| Crystal | Space group | System | Functional | Remark | Result |
|---|---|---|---|---|---|
| hydroxylated m-HfO2(-111) with 2.3 terminal and 2.3 bridging OH groups per nm² | - | band of the C-C stretch of CH3 bonded to C (mixed with the rock of CH3 bonded to C; bend of CH bonded to two C and Ru; the lower in wavenumber of 2 such; one mode per cell) at the reacting site after the step O-H* + Ru(EtCp)(dmpd) → O-Ru(EtCp)* + Hdmpd (dmpd = 2,4-dimethylpentadienyl), 1.3 nm² supercell | rev-vdW-DF2 | such values missed their lab check in r2SCAN+rVV10; the product may have lower forms | harmonic frequency 966 cm-1 |
| disilicon dinitride oxide | - | O knock-on, sinoite lattice with c < b < a, 2-fold Si-coordinated site, cell size 200 atoms, temperature 0 K, [-0.39 1 -0.21] knock-on, 48° off the vector to a bonded neighbour, N atom 2.6 Å ahead with a lateral offset of 0.6 Å, one simulation with 22.6 eV transferred to the struck atom | r²SCAN molecular dynamics | - | instantaneous KE of the primary recoil (t = 2.73 fs) 20.23 eV; instantaneous KE of the primary recoil (t = 4.1 fs) 18.04 eV; instantaneous KE of the primary recoil (t = 5.52 fs) 16.46 eV; instantaneous KE of the primary recoil (t = 8.61 fs) 14.13 eV; instantaneous KE of the primary recoil (t = 12.83 fs) 9.68 eV; instantaneous KE of the primary recoil (t = 18.96 fs) 6.81 eV |
| α-cristobalite SiO2(101) with 4.9 single silanols per nm² | - | band of the O-H stretch of hydrogen-bonded OH bonded to Si (one mode per cell) at the reacting site after the step O-H* + Hf(OEt)4 → O-Hf(OEt)3* + EtOH, 1.6 nm² cell | DFT-PBEsol | not checked against measurements; the product may have lower forms | out-of-plane IR intensity per cell 410 km/mol |
| monoclinic ZrO2 | P21/c | Si on Zr's site next to Ti on Zr's site, in its lowest form at each charge | DFT-r2SCAN | the supercell may bias an open shell's anisotropy; not checked against measurements | change in formation energy per unit tensile biaxial strain in the (001) plane for charge state -1 with the Fermi level at the valence band maximum 164 meV/%; formation energy change per unit tensile strain under [100] uniaxial stress, q = -1, E_F at the valence band maximum -10 meV/% |
| beta-gallia | - | Al atom occupying a Ga lattice site next to a Fe atom occupying a Ga lattice site, charge +1, spin 2, on the Ga site with 6 O at a mean 2.00 Å and the Ga site with 6 O at a mean 2.00 Å, about C1 symmetry, nucleus: O with 1 Fe at 1.86 Å, 1 Ga at 1.90 Å and 1 Al at 1.99 Å, 1.86 Å from the atom with the most spin | r²SCAN on HSE06 geometries | the ground state is unsure | net unpaired spin inside the atomic Voronoi polyhedron 0.097 electrons |
| luzonite Ga3AlAs4 | P-43m | interstitial F, an ordered alloy, with the pure elements as reservoirs | r²SCAN with HSE06 band edges | a lower state may be missing; not checked against measurements | defect formation enthalpy with the Fermi energy at midgap -2.79 eV; defect charge state q (E_F at midgap) -1 e |
| amorphous oxide with a metal composition of In:Ga:Zn = 1:3:6 | - | Zn atom (bonded to 4 O; 2.65 Å from the defect) at interstitial H (charge +1; as a hydroxyl; nearest metals Zn at 2.4 Å, Zn at 2.4 Å, Zn at 2.6 Å, Ga at 2.8 Å and Zn at 2.8 Å) | LAK on r²SCAN geometries | such values missed their lab check; a learned potential made the glass; includes a lasting rearrangement of the glass | ⁶⁷Zn quadrupolar coupling constant C_Q -18.4 MHz |
| freestanding ZrO2 membrane with (101) faces and 6 cation layers, derived from the tetragonal P42/nmc polymorph | - | indexed with a = 3.6 Å, b = 3.6 Å, c = 5.2 Å, no adsorbates, Ba-doped in the first cation layer, 1 Ba on Zr sites and 1 O vacancy per 45 Å² cell | one-shot HSE06 on r²SCAN+rVV10 orbitals and geometries | the same calculation in r2SCAN+rVV10 missed its lab check; includes the doped film's leaving its phase with the dopants in the middle | ΔE_seg(Ba) relative to the central layer, negative favors segregation -2.261 eV per Ba |
| amorphous In-Ga-Zn oxide (In:Ga:Zn = 10:1:1) | - | In atom (with a share of the trapped electrons; neighbours O at 2.18, 2.19 and 2.29 Å; H at 1.86 Å; nearest metal Ga at 2.76 Å; 1.4 Å from the defect) at an O vacancy with one H 2.5 Å away (charge -1; as H on metal; the missing O was bonded to 2 In and 1 Ga; the metals nearest to the vacant site are In at 1.4 Å, Ga at 1.6 Å, In at 2.2 Å, In at 3.2 Å and In at 3.5 Å) | LAK ΔSCF on r²SCAN geometries | not checked against measurements; a learned potential made the glass; metals trap two of the electrons, and in HSE06 such forms are almost never as stable as charge +1; without the cell's charged background, about 0.2 eV higher per unit of positive charge | In 3d core-level binding energy shift relative to the In average in the defect-free film 0.07 eV |
| aqueous-phase ligand exchange [Au(C3H4N2)(OH)] + C3H3N2⁻ ⇌ [Au(C3H3N2)2]⁻ + H2O | - | ligand, in any protonation state: imidazole | r²SCAN-D4/SMD//B3LYP-D4 with no outer waters | the same calculation in ωB97M-V/SMD missed its lab check; the method's mean absolute error on like measurements is 10.1 log units | log₁₀ K_bind (25 °C) 10.3 |
| tetragonal SrTiO3 | I4/mcm | Ni on Ti's site, net spin 1 μB at charge -1 and 2 μB at charge -2 | HSE06 + one-dimensional multiphonon theory | one charge is never the lowest (negative U); a lower electronic state was found; depends on the cell's size; may include a distortion of the host itself; other routes probably dominate; such values missed their lab check badly, and real capture can be far faster | direct multiphonon-emission cross section for valence-band hole capture at 300 K, q = -2 2e-15 cm²; direct multiphonon-emission cross section for valence-band hole capture at 150 K, q = -2 3.6e-15 cm²; direct multiphonon-emission cross section for valence-band hole capture at 450 K, q = -2 1.4e-15 cm²; nonradiative hole capture coefficient at 300 K, direct multiphonon emission, for a centre initially in charge state -2 1.3e-08 cm³/s; activation energy of the hole capture cross section near 300 K for charge state -2 -0.02 eV |
| amorphous gallium-zinc oxide (1:5 Ga:Zn) | - | O atom (neighbours Ga at 1.83 Å (which has 3 O), Zn at 1.99 Å (4 O), Zn at 2.20 Å (5 O), Zn at 2.21 Å (5 O); 2.95 Å from the defect) at an O vacancy with one H 3.4 Å away (charge 0; as H on metal; the missing O was bonded to 1 Ga and 3 Zn; the metals nearest to the vacant site are Ga at 1.6 Å, Zn at 1.9 Å, Zn at 2.4 Å, Zn at 2.5 Å and Zn at 3.3 Å) | DFT-r2SCAN | a learned potential made the glass; the structure isn't a minimum in HSE06; this form is never the stable one in HSE06 | s-like net spin within the atom's PAW radius 0.005 electrons; α minus β p-electron population in the atom's PAW sphere 0.067 electrons |
| cristobalite-like germanium(IV) selenide | I-42d | Fe interstitial | r²SCAN+rVV10 | a lower state may be missing | unpaired-spin count for q = +2 4; unpaired-spin count for q = +1 3; unpaired-spin count for q = -1 3; unpaired-spin count for q = -4 4 |
| the gas-phase silylation Cu(dmap)2 + SiH2Cl2 → Cu(SiHCl2)(dmap) + Hdmap | - | Hdmap: 1-dimethylamino-2-propanol, dmap: 1-dimethylamino-2-propoxide | ωB97X-D3(BJ) | - | entropy change of the reaction at 298 K and 1 bar 39.1 J/(mol K); ΔZPE_rxn 6.4 kJ/mol |
| regular Si-Si bond with added 2 H near the interface of SiO2 on relaxed Si0.25Ge0.75(001) | - | distance from interface 2 into the Si0.25Ge0.75: 0.7 Å | TASK | one site in one model; one charge is only metastable; the passivant doesn't stay bonded at the defect; the defect moves or rebonds away from this site; the same calculation in HSE06 missed its lab check | defect transition level (+2/+1) above E_V of Si0.25Ge0.75 -0.54 eV; defect transition level (+1/0) above E_V of Si0.25Ge0.75 -3.52 eV |
| amorphous oxide with a metal composition of In:Ga:Zn = 1:4:1 | - | Ga atom (bonded to 4 O and 1 H; to 5 O without the defect; 2.11 Å from the defect) at an O vacancy holding one H (charge +1; as H on metal; the missing O was bonded to 2 Ga and 1 Zn; nearest metals Ga at 1.7 Å, Ga at 2.2 Å, Zn at 2.7 Å, Ga at 2.9 Å and Ga at 3.5 Å) | DFT-r2SCAN | not checked against measurements; a learned potential made the glass; without the cell's charged background, about 0.2 eV higher per unit of positive charge; with the core hole its sign may differ | initial-state gallium 1s core-electron binding energy minus its mean value in the film without defects 0.58 eV; ΔE_B(Ga 1s, initial state) with respect to the same site in the defect-free cell 0.56 eV |
| F-43m phase of AlSb with Se-for-Sb substitution at 6.25% of the Sb positions (doping level 1.1×10²¹ cm⁻³) | - | periodically arranged neutral impurities, cell dimensions from r2SCAN+rVV10 for the undoped crystal, no spin-orbit interaction | HSE06 on r²SCAN geometries | not checked against measurements; its carriers are neither clearly free nor bound | calculated in-gap impurity band centroid above the valence band edge 1.78 eV; calculated energy of the in-gap impurity band bottom with respect to the valence band edge 1.47 eV; calculated maximum energy of the in-gap impurity band (IB), referenced to E_v 2.02 eV; occupied fraction of the impurity-derived gap states 50 %; in-gap IB weight on Se 7 %; fraction of the in-gap impurity band localized on the nearest neighbors of Se 20 % |
| nickel monosilicide | Pnma | Rh diffusing by the vacancy mechanism, substitutional on the Ni site, paired with a Ni vacancy, b < a < c setting | DFT-r2SCAN | - | Bader charge of Rh in the lowest-energy configuration -1.20 e; magnetic moment of the rhodium atom in the minimum-energy configuration 0 Bohr magnetons; defect relaxation volume in the ground state 0.5 Å^3; closest Rh-Si contact in the lowest-energy structure 2.32 Å; closest Rh-Ni contact in the lowest-energy structure 2.66 Å |
| GaSb (F-43m) with Sc on 3.12% of the Ga sites (5.5×10²⁰ cm⁻³) | - | periodic array of neutral dopants, at the undoped r2SCAN+rVV10 lattice, no spin-orbit coupling | TASK on r²SCAN geometries | not checked against measurements | M_rms·V_cell for dopant scattering of electrons (q = 0.89 Å⁻¹, states 0.14 eV from E_c) 84 eV Å³ |
| •N≡Si2Ga dangling bond with an added H, near the interface of Si3N4 on polar-face Al0.25Ga0.75N | - | Al0.25Ga0.75N(0001) metal face/a-Si3N4 interface 1, 1.4 Å into the Si3N4 | DFT-r2SCAN | one site in one model; this method missed its lab check | N-H bond length, charge state 0 1.028 Å; harmonic N–H stretching wavenumber in charge state 0 3343 cm-1; anharmonic ν(N-H), q = 0 3184 cm-1; N-D stretch frequency in the harmonic approximation, charge state 0 2443 cm-1; N-D stretch frequency including anharmonicity, defect charge 0 2358 cm-1 |
| the first transition state in the aqueous cleavage of the Zr-N bond of ZrF3-NH2 (a cluster model of the oxidised surface of a nitride of Zr) by HF2⁻ | - | 3 further explicit waters, etchant at 1 mol/L, a path on which the metal first binds the new group; at this point: Zr-F forms and H transfer | ωB97M-V/SMD//B3LYP-D4 | - | Wiberg bond index of the Zr–N bond to the leaving group 0.34; IAO charge on the central Zr atom 1.82 e; IAO charge q(N) of the leaving atom -0.80 e; Wiberg bond index of the forming Zr–F bond 0.09 |
| rutile (titanium(IV) oxide) | - | Ti vacancy defect, N↑ − N↓ equivalent to 1 μB at q = -3 and 0 μB at q = -4 | DFT-r2SCAN | one charge is never the lowest (negative U); one charge would lose its carrier to a band; depends on the cell's size; the host also self-traps holes; such energies were too low in their lab check | E_opt (vertical), hole photoionization to the valence band from charge -3 0.85 eV |
| individual Ni adatom at the Zn(0001) B-step with triangular microfacets | - | - | DFT-PBEsol | the same calculation in r2SCAN+rVV10 missed its lab check on barriers; the adatom is metastable, as it's lower once it enters or rearranges the surface | hop barrier for an adatom attached at the step's foot, moving along the step 0.194 eV |
| bare WC(0001), ending in W | - | ordered monolayer of the phosphonic acid C18H39O3P (R-PO(OH)2 → RPO3H* + ½ H2, R = octadecyl) | rev-vdW-DF2 | this kind of calculation missed its lab check | coverage Γ of lowest E per molecule (tested at 3.42, 3.9 and 4.55) 4.55 molecules/nm² |
| parallel-plate capacitor of wurtzite-type Ga0.67Sc0.33N(0001) with both Cu(111) plates grounded | - | 8 cation monolayers, ordered supercell with zigzag chains of the less abundant cation, fcc Cu strained to match the film in-plane, atomically abrupt single-domain model, interface at the tail of P | r²SCAN+rVV10 | not checked against measurements | Sc(film)–Cu(electrode) contacts per unit interface area 15.3 per nm²; shortest distance from a film scandium atom to an electrode copper atom 2.72 Å; interatomic distance averaged over Sc(film)···Cu(electrode) contacts 3.12 Å |
| amorphous-phase In2O3 | - | O atom (bonded to 3 In; 3.92 Å from the defect) at an O vacancy (charge 0; the missing O was bonded to 4 In; nearest metals In at 2.0 Å, In at 2.2 Å, In at 2.5 Å, In at 2.5 Å and In at 3.4 Å) | HSE06 on r²SCAN geometries | such values missed their lab check; a learned potential made the glass; it may ionize in a larger cell | oxygen-17 quadrupolar coupling C_Q 5.42 MHz |
| GaN(10-10) terminated by one OH per top Ga and one H per top N, after OH→Cl substitution of 2.0 per nm² | - | reaction OH(surface) + HCl(g) → Cl(surface) + H2O(g), surface unit cell of 0.99 nm² | rev-vdW-DF2//r²SCAN+rVV10 | not checked against measurements | cumulative average reaction energy up to this coverage, starting from zero -0.52 eV; average reaction energy from 1.0 per nm² to this coverage -0.50 eV |
| aqueous cleavage of the In-O bond of [In(OH)3-OSi(OH)3]⁻ (a cluster model of a silicate of In) by HF with H3O⁺ | - | with 3 extra waters treated explicitly, 1 mol L⁻¹ preassembled etchant, metal first coordinates the incoming group | ωB97M-V/SMD//B3LYP-D4 | this method missed its lab check; includes the metal's uptake of water; the metal may hold too few waters; forms with a further bridge, which can be much lower, were left out | ΔG of the product complex vs. separated reactants (25 °C) -95.6 kJ/mol |
| amorphous oxide with a metal composition of In:Ga:Zn = 2:1:2 | - | O atom (neighbours Ga at 1.88 Å (which has 4 O), In at 2.06 Å (4 O), In at 2.23 Å (6 O); 1.68 Å from the defect) at an O vacancy (charge +2; the missing O was bonded to 1 In, 1 Ga and 1 Zn; nearest metals Ga at 1.9 Å, Zn at 2.0 Å, In at 2.6 Å, Ga at 3.3 Å and Ga at 3.3 Å) | LAK ΔSCF on r²SCAN geometries | not checked against measurements; a learned potential made the glass; includes a lasting rearrangement of the glass; without the cell's charged background, about 0.2 eV higher per unit of positive charge | O 1s core-level binding energy shift relative to the O average in the defect-free film 0.26 eV |
| N-vacancy defect near the interface between Si3N4 and GaN(1-100) | - | 1.6 Å into the GaN from interface 2, site bonded to 4 Ga | TASK | one site in one model; the same calculation in HSE06 missed its lab check | defect transition level (+1/0) above E_V of GaN 2.51 eV; defect transition level (0/-1) above E_V of GaN 2.51 eV |
| interstitial O near the interface of Al2O3 on cation-terminated In0.5Ga0.5As(001) | - | 0.8 Å into the In0.5Ga0.5As from interface 2, the lower cation-terminated (001) face of In0.5Ga0.5As against Al2O3, bonded to 1 As + 1 In at charge 0, bonded to 1 Ga + 2 In at charge -2, Fermi level at the VBM of In0.5Ga0.5As, against O2 molecules | DFT-HSE06 | one site in one model; not checked against measurements | defect formation energy in charge state 0 -1.15 eV; defect formation energy in charge state -1 0.63 eV; defect formation energy in charge state -2 0.49 eV |
| gas-phase formation of ZnH2 and C2H6 from ZnH(C2H5) and H2 by protonolysis | - | - | transition-state theory with Eckart tunneling on ωB97M-V//ωB97X-D3(BJ) | this method missed its lab check on rates | base-10 logarithm of the high-pressure-limit probability of reaction per collision at 100 °C -25.1; base-10 logarithm of the high-pressure-limit probability of reaction per collision at 200 °C -20.7; base-10 logarithm of the high-pressure-limit probability of reaction per collision at 300 °C -17.6; base-10 logarithm of the high-pressure-limit probability of reaction per collision at 400 °C -15.5 |